Computed values

Formula & Space group & Case & Theory & Remark & Specific surface energy [J/m2] & expt. \\
\hline
PbHg$_{10}$RuSe$_{4}$S$_{8}$(010) & P1 & - & r2SCAN+rVV10 & may be polar & 0.4 & - \\
Hg$_{3}$CdSe$_{4}$(230) & Pmn2$_{1}$ & - & r2SCAN+rVV10 & - & 0.3 & - \\
Nb5WOs2 & P-4m2 & (101) surface & r2SCAN & - & 3.1 & - \\
Co$_{3}$Ru(10$\bar{1}$1) & P$\bar{6}$m2 & - & r2SCAN & - & 2.4 & - \\
orthorhombic LaVO$_{3}$(21$\bar{1}$) & - & - & r2SCAN & perhaps lowered by a distortion & 1.3 & - \\
CdZn$_{3}$SeS$_{3}$(11$\bar{2}$0) & R3m & - & r2SCAN & - & 0.6 & - \\
TiW$_{4}$C$_{5}$(10$\bar{1}$0) & P$\bar{6}$m2 & - & r2SCAN & - & 3.5 & - \\
SrSiP$_{2}$(211) & I$\bar{4}$2d & - & r2SCAN & - & 0.8 & - \\
Y9Hf10N20 & P-3m1 & (0001) surface & r2SCAN & - & 0.4 & - \\
CaFe3O(PO4)3 & P21/m & (001) surface & r2SCAN+U & - & 0.8 & - \\
Sm4RhSn4 & C2/m & (10-1) surface & r2SCAN & - & 0.9 & - \\
Te$_{4}$S$_{5}$(111) & C2 & - & r2SCAN+rVV10 & - & 0.3 & - \\
Sc2TaRe3 & R-3m & (10-11) surface & r2SCAN & - & 2.8 & - \\
BaCuSb & P63/mmc & (10-12) surface & r2SCAN & - & 0.6 & - \\
RuBe$_{8}$Ge$_{7}$P$_{16}$(001) & P$\bar{4}$ & - & r2SCAN & may be polar & 1.4 & - \\
Ba$_{2}$In$_{2}$O$_{5}$(116) & I4$_{1}$22 & - & r2SCAN & - & 0.9 & - \\
(11-24) YTbB4 surface & P6/mmm & - & r2SCAN+rVV10 & - & 2.2 & - \\
Ni & Fm-3m & (100) surface & r2SCAN & - & 2.6 & Ni (Fm-3m): mean surface energy = 1.94 J/m² (at melting point, in vacuum, zero creep) \\
AlBF$_{6}$(110) & Fm$\bar{3}$m & - & r2SCAN & perhaps lowered by a distortion & 0.4 & - \\
Pd5Au4Sn & Cmmm & (010) surface & PBEsol & - & 1.2 & - \\
Zr$_{2}$Se(010) & Pnnm & - & r2SCAN & - & 1.4 & - \\
BaSrAg$_{4}$Si$_{2}$S$_{8}$(001) & P222 & - & r2SCAN+rVV10 & - & 0.5 & - \\
Nb$_{10}$ZnAl$_{4}$(301) & P4$_{2}$/mnm & - & r2SCAN & - & 2.5 & - \\
Ca3(PO4)2 & P21/c & (10-1) surface & r2SCAN & - & 0.7 & - \\